DFT results

Crystal  Symmetry  System  Functional  Remark  Result
Cs4PdNiSb4  C2/m  (010) surface, 7.6 Å film  GGA-PBE  doubtful: it includes the strain energy of another functional's geometry  surface energy 0.1 J m⁻²
HfZrCN  No. 156  neutral carbon vacancy, 36-atom cell  GGA-PBE  -  electronic density of states near the Fermi level (within about 0.4 eV) 0.280 states/eV per atom
PbGeO₂  No. 7  -  MACE-MPA-0 (machine-learned potential)  doubtful: it includes the strain energy of another functional's geometry  formation energy per atom -1.3 eV per atom
La2SiO5  P21/c  In substituting for Si, 1 in 4  GGA-PBEsol  -  length of lattice vector a 9.481 Å; length of lattice vector b 7.487 Å; lattice parameter c 6.993 Å; mean dopant–neighbour distance over the 4 closest atoms 2.036 Å; change in average atomic volume 2.735 %
ordered WS₀.₇₅Te₁.₂₅  No. 8  antimony substitutional on tellurium (site 2 of 5), 20% Sb  rev-vdW-DF2  -  length of lattice vector a 27.80 Å; length of lattice vector b 3.393 Å; lattice parameter c 5.855 Å; mean dopant–neighbour distance over the 3 closest atoms 2.800 Å; change in average atomic volume -0.332 %
SnGeSTe  R3m  (11-20) surface, 8.2 Å film  GGA-PBE  -  CBM depth below vacuum 3.9 eV
ordered Mg₀.₇₅Zn₀.₂₅S  No. 221  -  HSE06+D3(BJ)  -  computed largest energy gap near the Fermi level 1.198 eV; computed highest occupied to lowest unoccupied eigenvalue gap 1.198 eV
InGaPAs(010) surface  No. 6  18.3 Å film  WC  doubtful: it includes the strain energy of another functional's geometry  surface energy 0.6 J m⁻²
TiSi2O6  C2  Er substituting for Ti, 1 in 4  r2SCAN+D3(BJ)-ATM  doubtful: it includes the strain energy of another functional's geometry  substitutional energy 1.9 eV
RuCoSi2Sb2  R3m  neutral Ru-on-Sb antisite (next to 1 Co, 3 Ru and 6 Si), 24-atom cell  GGA-PBEsol  -  electronic density of states near the Fermi level (within about 0.4 eV) 0.469 states/eV per atom
ordered Hf₀.₅Zr₀.₅O₂(110) surface  No. 88  3.6 Å film  GGA-PBEsol  -  IP 6.1 eV
Cs₃ZnBr₅  No. 140  gallium substitutional on zinc, 1 in 4  LDA  -  total spin moment per cell 1 μ_B; maximum local spin moment 0.311 μ_B
Cd₄SSe₂Te  No. 6  phosphorus substitutional on tellurium, 1 in 4  GGA-PBEsol  -  length of lattice vector a 7.060 Å; length of lattice vector b 4.215 Å; lattice parameter c 7.522 Å; mean dopant–neighbour distance over the 4 closest atoms 2.493 Å; change in average atomic volume -2.174 %
YGaAl₂N₄  No. 156  neutral interstitial oxygen, 32-atom cell, from the pure elements  GGA-PBE  -  defect formation energy -0.7 eV
ordered In₀.₅Ga₀.₅Se  No. 164  2D form, 2 layers  LDA  -  cleavage energy 0.2 J m⁻²
Be2Pb2AsP3  R3m  -  r²SCAN  -  computed energy band gap 0.0 eV
TiGaCl₆  No. 146  -  r²SCAN  -  maximum local spin moment 0.765 μ_B
ScVSi₄  No. 22  -  GGA-PBE  -  cell volume per atom 15 Å^3/atom
CuAu-I Ga₀.₅Al₀.₅As  -  neutral arsenic vacancy, 32-atom cell  LDA  doubtful  total spin moment per cell 0.000 μ_B; maximum local spin moment 0.000 μ_B
Si₃C(100) surface  No. 31  8.4 Å film  PW91  -  electronic density of states near the Fermi level (within about 0.2 eV) 0.170 states/eV per atom
Be₃ZnS₂Te₂  No. 160  -  GGA-PBE  -  formation energy per atom -0.6 eV per atom
TiVSi₂  No. 65  -  GGA-PBEsol  -  cell volume per atom 13 Å^3/atom
ordered Sn₀.₇₅Ge₀.₂₅O₂  No. 12  neutral tin vacancy (site 2 of 2), 36-atom cell, from the pure elements  GGA-PBEsol  -  defect formation energy 12.0 eV
BaSrCd₄P₄  No. 12  neutral barium interstitial, 30-atom cell  r²SCAN  -  maximum change in position of a host atom 3.625 Å